Computed values

The neutral v_C defect (next to 6 Hf) in Hf2Zr2C3N in R3m (vs. pure elements, 32 atoms/cell) was studied in MACE-MPA-0 (machine-learned potential), where its ΔE_f equals 2.01 eV.